Calculated properties

crystal & symmetry & functional & result \\
\hline
monoclinic cesium neodymium actinium selenide (Cs3NdAc2Se6) & C2/m, No. 12 & r2SCAN+rVV10 & hole effective mass along [100] 0.95 mₑ; mh* along b 0.96 mₑ; out-of-plane hole effective mass (⊥ ab) 3.1 mₑ \\
rhombohedral sodium promethium yttrium sulfide (Na4Pm3YS8) & R-3m, No. 166 & DFT (r2SCAN) & mh (∥ ab) 1.5 mₑ; hole effective mass along the c axis 1.1 mₑ \\
Y5CoTe4 & I4/m & r2SCAN+rVV10 & mh (∥ ab) 5.2 mₑ; hole effective mass along the c axis 1.2 mₑ \\
monoclinic palladium neptunium iodide (PdNpI6) & C2/m, No. 12 & r2SCAN+rVV10 & hole effective mass along the c axis 0.73 mₑ; mh* normal to the bc plane 17 mₑ; mh* along b 41 mₑ \\
trigonal Tl6SeS2 & P31m, No. 157 & r2SCAN+rVV10 & mh (∥ ab) 1.4 mₑ; hole effective mass along the c axis 0.41 mₑ \\
Gd2O2(CO3) & Ama2 & DFT (r2SCAN) & hole effective mass along [100] 1.9 mₑ; hole effective mass along the c axis 2.5 mₑ; mh* along b 9.0 mₑ \\
Sr2AgCuF8 & P-1 & DFT (r2SCAN) & hole effective mass mh* at 6° to the [1−10] axis 10 mₑ; hole effective mass mh* at 9° from the (001) normal 21 mₑ \\
monoclinic uranyl selenate & P21/c, No. 14 & DFT (r2SCAN) & hole effective mass mh* at 3° from the (001) normal 3.5 mₑ; mh* along b 8.3 mₑ; hole effective mass at 3 degrees from the crystallographic a direction 24 mₑ \\
rhombohedral sodium indium vanadium fluoride (NaIn2VF6) & R-3m, No. 166 & r2SCAN+U & mh (∥ ab) 6.4 mₑ \\
tetragonal calcium fluoroberyllate & I41/amd, No. 141 & DFT (r2SCAN) & mh (∥ ab) 5.4 mₑ; hole effective mass along the c axis 11 mₑ \\
monoclinic Ca2AsBr & C2/c, No. 15 & r2SCAN+rVV10 & hole effective mass mh* at 5° from [001] 0.46 mₑ; mh* along b 1.5 mₑ; hole eff. mass (5° from bc-plane normal) 2.0 mₑ \\
HgInPSe & R3m & r2SCAN+rVV10 & mh (∥ ab) 0.37 mₑ; hole effective mass along the c axis 1.1 mₑ \\
monoclinic rubidium neodymium dysprosium sulfide (Rb3NdDy2S6) & C2/m, No. 12 & r2SCAN+rVV10 & mh* along b 0.64 mₑ; hole effective mass along [100] 0.64 mₑ; out-of-plane hole effective mass (⊥ ab) 4.2 mₑ \\
Rb2KIF6 & P-1 & DFT (r2SCAN) & hole effective mass at 6 degrees from the crystallographic a direction 8.2 mₑ; hole effective mass at 13° from the b axis 27 mₑ \\
triclinic C6H9Br2IN2 & P-1, No. 2 & r2SCAN+rVV10 & hole effective mass at 7° from the b axis 3.7 mₑ; hole effective mass at 10 degrees from the crystallographic a direction 7.3 mₑ; hole effective mass mh* at 9° from the (001) normal 28 mₑ \\
Na2TlMnO4 & P2/m & r2SCAN+U & mh* along b 0.74 mₑ \\
tetragonal LiTcO2F4 & P-421m, No. 113 & r2SCAN+rVV10 & mh (∥ ab) 40 mₑ; hole effective mass along the c axis 41 mₑ \\
orthorhombic lanthanum ytterbium oxide & Pnma, No. 62 & DFT (r2SCAN) & mh* along b 1.5 mₑ; hole effective mass along [100] 2.7 mₑ; hole effective mass along the c axis 3.9 mₑ \\
trigonal Np2N2Se & P-3m1, No. 164 & DFT (r2SCAN) & mh (∥ ab) 1.1 mₑ; hole effective mass along the c axis 47 mₑ \\
orthorhombic cesium gadolinium silver selenide (CsGd2Ag3Se5) & Cmcm, No. 63 & r2SCAN+rVV10 & hole effective mass along [100] 0.28 mₑ; hole effective mass along the c axis 1.1 mₑ; mh* along b 2.1 mₑ \\
NaAsTeO5 & P-1 & DFT (r2SCAN) & hole effective mass at 4° from the b axis 0.89 mₑ; hole effective mass at 27 degrees from the crystallographic a direction 4.4 mₑ; hole effective mass mh* at 10° from the (001) normal 6.2 mₑ \\
triclinic C16H9MnO6 & P-1, No. 2 & r2SCAN+rVV10 & hole effective mass at 5° from the b axis 20 mₑ \\
monoclinic calcium hafnium molybdenum oxide (Ca2HfMoO6) & P21/c, No. 14 & r2SCAN+U & hole effective mass along [100] 1.8 mₑ; mh* along b 11 mₑ \\
monoclinic sodium scandium iridium oxide (Na3Sc2IrO6) & C2/m, No. 12 & DFT (r2SCAN) & hole effective mass at 5 degrees from the crystallographic a direction 3.8 mₑ; mh* along b 4.3 mₑ; hole effective mass mh* at 5° from the (001) normal 5.3 mₑ \\